First-principles data

harmonic transition-state theory on optB88-vdW//rev-vdW-DF2 run on elementary step MoO2Cl2* → MoOCl2* + O* on CO-covered Mo(321) with 7.2 preadsorbed CO per nm², 1.11 nm² cell (remark: the same calculation in rev-vdW-DF2 missed its lab check on clean surfaces' barriers; the layer rearranges into a higher form than its reference, and a lower one may exist; may be too fast, as any rise to the separated fragments isn't counted) finished: log10 of the reaction probability per collision from the gas (300 °C, if the layer doesn't block it) = 0.0
harmonic transition-state theory on RPBE//rev-vdW-DF2 run on reaction SiH3CH3* → SiH2CH3* + H* on Si-terminated C54-TiSi2(111) precovered with 3.9 (Cp) per nm², 1.82 nm² cell (remark: the layer has a lower arrangement that the search missed) finished: log10 of the reaction probability per collision from the gas (300 °C, if the layer doesn't block it) = -21.9
harmonic transition-state theory on r2SCAN+rVV10//rev-vdW-DF2 run on Cl transfer to the surface (SiH2Cl2* → SiH2Cl* + Cl*) on the Si-terminated CoSi2(111) slab with a preadsorbed Co layer of 5.4 atoms nm⁻², 1.12 nm² cell (remark: the same calculation in rev-vdW-DF2 missed its lab check on clean surfaces' barriers; the barrier may be far too high, as the path may not begin at the reactant's lowest pose; may include the slab's own magnetism; the program warned about an electronic state) finished: log10 of the reaction probability per collision from the gas (300 °C) = -0.1
harmonic transition-state theory on RPBE//rev-vdW-DF2 run on reaction ScCp3* → Sc(cyclo[CCHCHCHCH])Cp2* + H* on Al/Sc-terminated Al3Sc(111) precovered with 10.3 Sc per nm², 2.03 nm² cell (remark: the barrier may be far too high, as the top wasn't joined to the reactant; no saddle, as the path falls straight to the products; may be too fast, as any rise to the separated fragments isn't counted; further bonds break past the saddle) finished: log10 of the reaction probability per collision from the gas (300 °C) = 0.0
harmonic transition-state theory on r2SCAN+rVV10//rev-vdW-DF2 run on SiH3Cl* → SiH3* + Cl* over Si-terminated TaSi2(10-12) in the presence of 7.9 CH3O per nm², 1.53 nm² cell (remark: the same calculation in rev-vdW-DF2 missed its lab check on clean surfaces' barriers; the layer has a lower arrangement that the search missed; the surface itself rearranges; the search may have missed a lower arrangement of the layer; may include a further rebuilding of the surface; any barrier to entering the layer is left out; no saddle, and the path may rise further) finished: log10 of the reaction probability per collision from the gas (300 °C, if the layer doesn't block it) = -2.3
harmonic transition-state theory on RPBE//rev-vdW-DF2 run on reaction Rh(EtCp)(cod)* → Rh(cyclo[C(CHCH3)CHCHCHCH])(cod)* + H* on Rh(211) precovered with 11.2 H per nm², 1.78 nm² cell, cod: 1,5-cyclooctadiene (remark: may be too fast, as any rise to the separated fragments isn't counted) finished: log10 of the reaction probability per collision from the gas (300 °C, if the layer doesn't block it) = -22.0
harmonic transition-state theory on r2SCAN+rVV10//rev-vdW-DF2 run on dissociation of adsorbed CH3CH2OH into CH3CHOH* and H* on Ru(0001) bearing 1.3 hexafluoroacetylacetonate per nm², 1.59 nm² cell, hfac: hexafluoroacetylacetonate (remark: the same calculation in rev-vdW-DF2 missed its lab check on clean surfaces' barriers; any barrier to entering the layer is left out) finished: log10 of the reaction probability per collision from the gas (300 °C, if the layer doesn't block it) = 0.0
harmonic transition-state theory on RPBE//rev-vdW-DF2 run on the reaction SiHCl3* → SiCl3* + H* on Si-terminated NbSi2(10-12) precovered with 5.2 I per nm², 1.53 nm² cell (remark: may be too fast, as any rise to the separated fragments isn't counted) finished: log10 of the reaction probability per collision from the gas (300 °C, if the layer doesn't block it) = -18.4